Simulation summary

At the DFT-HSE06 level, bismuth oxytelluride (Bi2O2Te) in I4/mmm shows a theoretical Eg (direct) of 1.66 eV.

At the DFT-HSE06 level, YBiO2Br2 in Pmma shows a theoretical Eg (direct) of 4.89 eV.

According to DFT-HSE06, Rb2GeS3 in C2/m has a theoretical Eg (direct) of 3.52 eV.

At the DFT (LDA) level, Cs4Li3F7 in P321 shows a theoretical Eg (direct) of 4.89 eV.

According to DFT-HSE06, BaAg2S2 in P-3m1 has a theoretical Eg (direct) of 1.96 eV.

At the HSE06+D3 level, Cu2Be2Te3 in I-4m2 shows a theoretical Eg (direct) of 1.83 eV, a crystal density of 6.29 g/cc and an E_hull (compound itself excluded from the hull) of 118 meV atom⁻¹.

At the DFT-HSE06 level, NaTaTe2 in P31m shows a theoretical Eg (direct) of 0.97 eV.

According to DFT-HSE06, NiHf2S6 in P-3m1 has a theoretical Eg (direct) of 0.80 eV.

At the r²SCAN+rVV10 level, Tl2CuRhCl6 in R3 shows a theoretical Eg (direct) of 1.33 eV.

According to DFT-HSE06, Sn(TeO3)2 in P-3 has a theoretical Eg (direct) of 4.16 eV.

According to DFT-HSE06, Tl2AlF5 in P4/mmm has a theoretical Eg (direct) of 5.06 eV.

According to DFT-HSE06, Sr2BiGaO6 in I4/m has a theoretical Eg (direct) of 1.82 eV.